{"formula": "MgCr2Te4", "sg": "I41/amd", "case": "Zn substituting for Cr, 1 in 8", "xc": "PBEsol", "remark": "doubtful: the moment doesn't fit the electron count, so bands are partly filled on this k-mesh", "total magnetic moment per cell [μB]": 20.51, "highest spin magnetic moment among all atomic sites [μB]": 3.091}
{"formula": "Tl₃TaS₄", "sg": "I4̄3m, #217", "case": "Hg_Tl, 1 in every 12 substituted", "xc": "SCAN+rVV10", "total magnetic moment per cell [μB]": 0.999, "highest spin magnetic moment among all atomic sites [μB]": 0.321}
{"formula": "thortveitite-type scandium pyrogermanate", "case": "Ce_Sc, 1 in every 6 substituted", "xc": "r²SCAN", "total magnetic moment per cell [μB]": 1.001, "highest spin magnetic moment among all atomic sites [μB]": 0.972}
{"formula": "Ga₄N₃P", "sg": "Pmn2₁, #31", "case": "neutral V_N (site 2 of 2), 32-atom host supercell", "xc": "PBEsol", "remark": "doubtful", "total magnetic moment per cell [μB]": 0.312, "highest spin magnetic moment among all atomic sites [μB]": 0.020}
{"formula": "K₂TlAsCl₆", "sg": "R3, #146", "case": "neutral Tlᵢ, 30-atom host supercell", "xc": "vdW-DF2", "total magnetic moment per cell [μB]": 1, "highest spin magnetic moment among all atomic sites [μB]": 0.353}
{"formula": "KYIn₂I₆", "sg": "R3, #146", "case": "neutral V_In (site 2 of 2), 30-atom host supercell", "xc": "r²SCAN", "total magnetic moment per cell [μB]": 1, "highest spin magnetic moment among all atomic sites [μB]": 0.348}
{"formula": "MgP2", "sg": "Cmce", "case": "Pb substituting for P (3-fold site), 1 in 48", "xc": "optB86b-vdW", "remark": "doubtful: the moment doesn't fit the electron count, so bands are partly filled on this k-mesh", "total magnetic moment per cell [μB]": 0.568, "highest spin magnetic moment among all atomic sites [μB]": 0.182}
{"formula": "Ba₄PtO₆", "sg": "R3̄c, #167", "case": "Rh_Pt, 1 in every 4 substituted", "xc": "r²SCAN", "total magnetic moment per cell [μB]": 1, "highest spin magnetic moment among all atomic sites [μB]": 0.515}
{"formula": "aluminum nitride (AlN)", "case": "Pd_Al, 1 in every 36 substituted", "xc": "r2SCAN+rVV10", "total magnetic moment per cell [μB]": 3, "highest spin magnetic moment among all atomic sites [μB]": 1.178}
{"formula": "HfTi2GeO8", "sg": "Cm", "case": "In substituting for Ti (5-fold site), 1 in 6", "xc": "AM05", "total magnetic moment per cell [μB]": 1, "highest spin magnetic moment among all atomic sites [μB]": 0.638}
{"formula": "YLuO₃", "sg": "R3̄, #148", "case": "Sr_Y, 1 in every 6 substituted", "xc": "HLE17", "total magnetic moment per cell [μB]": 1, "highest spin magnetic moment among all atomic sites [μB]": 0.185}
{"formula": "In₄Al₃Sb₇", "sg": "Cm, #8", "case": "neutral V_In (site 1 of 4), 42-atom host supercell", "xc": "r²SCAN", "remark": "doubtful: the moment doesn't fit the electron count, so bands are partly filled on this k-mesh", "total magnetic moment per cell [μB]": 0.556, "highest spin magnetic moment among all atomic sites [μB]": 0.092}
{"formula": "CsB₃H₃", "sg": "Fm3̄m, #225", "case": "neutral Csᵢ, 28-atom host supercell", "xc": "r2SCAN+D3(BJ)", "remark": "doubtful", "total magnetic moment per cell [μB]": 0.333, "highest spin magnetic moment among all atomic sites [μB]": 0.019}
{"formula": "ordered Na₀.₅Li₀.₅SnBr₃", "sg": "R3, #146", "case": "neutral V_Br (site 2 of 2), 30-atom host supercell", "xc": "mBEEF", "total magnetic moment per cell [μB]": 1, "highest spin magnetic moment among all atomic sites [μB]": 0.323}
{"formula": "fct CoPt", "case": "Au_Co, 1 in every 16 substituted", "xc": "r²SCAN", "total magnetic moment per cell [μB]": 37.1, "highest spin magnetic moment among all atomic sites [μB]": 2.215}
{"formula": "orthorhombic CaTiO3", "sg": "Pnma", "case": "Co substituting for Ca, 1 in 8", "xc": "PBEsol", "total magnetic moment per cell [μB]": 3, "highest spin magnetic moment among all atomic sites [μB]": 2.289}